Computed values

- In3Sb2 (P-3m1): r2SCAN+rVV10 interband ε_2 at 0.5 eV 20, interband ε_2 at 0.75 eV 32, interband ε_2 at 1 eV 41, interband ε_2 at 1.25 eV 38, interband ε_2 at 1.5 eV 34, interband ε_2 at 2 eV 33
- NbNiB (C2/m): r2SCAN meta-GGA interband ε_2 at 0.5 eV 56, interband ε_2 at 0.75 eV 47, interband ε_2 at 1 eV 46, interband ε_2 at 1.25 eV 33, interband ε_2 at 1.5 eV 25, interband ε_2 at 2 eV 20
- InPd5Ni2La2 (P4/mbm): r2SCAN meta-GGA interband ε_2 at 3 eV 14, interband ε_2 at 5 eV 8.1
- Nb5Se4 (I4/m): r2SCAN meta-GGA interband ε_2 at 3 eV 13, interband ε_2 at 5 eV 9.0
- Sn3Pd4RhSr2 (P-4m2): r2SCAN meta-GGA interband ε_2 at 0.5 eV 61, interband ε_2 at 0.75 eV 39, interband ε_2 at 1 eV 24, interband ε_2 at 1.25 eV 21, interband ε_2 at 1.5 eV 18, interband ε_2 at 2 eV 12
- Ba2GeN2 (Cmce): r2SCAN meta-GGA interband ε_2 at 0.5 eV 8.1, interband ε_2 at 0.75 eV 3.2, interband ε_2 at 1 eV 1.1, interband ε_2 at 1.25 eV 1.5, interband ε_2 at 1.5 eV 2.4, interband ε_2 at 2 eV 3.0
- Zr4CAs2N (P-3m1): r2SCAN meta-GGA interband ε_2 at 3 eV 15, interband ε_2 at 5 eV 8.5
- Al2CuLa8 (C2/m): r2SCAN meta-GGA interband ε_2 at 3 eV 9.8, interband ε_2 at 5 eV 4.8
- Co2ScSi3 (C2/m): r2SCAN meta-GGA interband ε_2 at 0.5 eV 34, interband ε_2 at 0.75 eV 26, interband ε_2 at 1 eV 28, interband ε_2 at 1.25 eV 27, interband ε_2 at 1.5 eV 20, interband ε_2 at 2 eV 17
- Pd5Ba2Ge4 (Cmce): r2SCAN meta-GGA interband ε_2 at 0.5 eV 51, interband ε_2 at 0.75 eV 31, interband ε_2 at 1 eV 22, interband ε_2 at 1.25 eV 20, interband ε_2 at 1.5 eV 20, interband ε_2 at 2 eV 13
- Co7Fe (Immm): r2SCAN meta-GGA interband ε_2 at 3 eV 18, interband ε_2 at 5 eV 4.2
- BaPdSb3 (Cmcm): r2SCAN+rVV10 interband ε_2 at 0.5 eV 70, interband ε_2 at 0.75 eV 46, interband ε_2 at 1 eV 25, interband ε_2 at 1.25 eV 18, interband ε_2 at 1.5 eV 15, interband ε_2 at 2 eV 14